Calculations on the reaction ZrCl4* + SiI3* → ZrCl3* + SiClI3* on ZrSi2(021) with Si termination (axis convention c < a < b) with r2SCAN+rVV10//rev-vdW-DF2 (remark: the same calculation in rev-vdW-DF2 missed its lab check; close to its periodic image, so may depend on the cell's size; only an estimate, as no saddle converged; further bonds break past the saddle) yield an E_TS − E_IS, with the reactants adsorbed separately as the initial state of 1.22 eV.

Calculations on the reaction Ru(cymene)(chd)* + O* → Ru(cyclo[C(CH(CH2)(CH3))CHCHC(CH3)CHCH])(chd)* + OH* on Ru(10-15) precovered with 5.9 O per nm² (1.69 nm² cell, chd: 1,3-cyclohexadiene, cymene: p-cymene) with r2SCAN+rVV10//rev-vdW-DF2 (remark: the same calculation in rev-vdW-DF2 missed its lab check on clean surfaces' barriers; the layer rearranges into a higher form than its reference, and a lower one may exist; an adsorbate's ring lies on the surface, and has nearly left its metal; an adsorbed state may be short-lived; it may split as it lands; the barrier may be far too high, as the path may not begin at the reactant's lowest pose; the search may have missed a lower arrangement of the layer) yield an E_TS − E_IS, with the reactants adsorbed separately as the initial state of 1.67 eV.

Calculations on the reaction Ni(Me-amd)* + H* → Ni* + HMe-amd* on Al-terminated Ni2Al3(10-11) (HMe-amd: N,N'-dimethylacetamidine, Me-amd: N,N'-dimethylacetamidinate) with RPBE//rev-vdW-DF2 yield an E_TS − E_IS, with the reactants adsorbed separately as the initial state of 1.98 eV.

Calculations on the Langmuir–Hinshelwood step NH* + O* → OH* + N* on Si/Ti-terminated Ti5Si3(0001) with optB88-vdW//rev-vdW-DF2 (remark: the same calculation in rev-vdW-DF2 missed its lab check; the program warned about an electronic state; an adsorbed atom has sunk below the surface; a much lower path may exist) yield an E_TS − E_IS, with the reactants adsorbed separately as the initial state of 3.48 eV.

Calculations on the reaction Mo(N(CH3)2)4* + H* → Mo(N(CH3)2)3* + HN(CH3)2* on Mo/Si-terminated tetragonal MoSi2(110) with RPBE//rev-vdW-DF2 (remark: the saddle is only one stage's, and another may be higher; DFT didn't follow the whole path) yield an E_TS − E_IS, with the reactants adsorbed separately as the initial state of 1.21 eV.

With optB88-vdW//rev-vdW-DF2, we obtain for the reaction Cu(acac)2* + H* → Cu(acac)* + Hacac* on Al-terminated θ-CuAl2(001) (Hacac: acetylacetone (enol), acac: acetylacetonate) (remark: the same calculation in rev-vdW-DF2 missed its lab check; the surface itself rearranges) an E_TS − E_IS, with the reactants adsorbed separately as the initial state of 2.48 eV.

Calculations on the reaction acac* + CH3CH2OH* → Hacac* + CH3CH2O* on Cu(111) (Hacac: acetylacetone (enol), acac: acetylacetonate) with RPBE//rev-vdW-DF2 (remark: a lower minimum lies just before the saddle) yield an E_TS − E_IS, with the reactants adsorbed separately as the initial state of 0.16 eV.

Calculations on the reaction ZrF4* + AlCl2* → AlCl2F* + ZrF3* on Al-terminated D023-ZrAl3(110) with RPBE//rev-vdW-DF2 yield an E_TS − E_IS, with the reactants adsorbed separately as the initial state of 0.68 eV.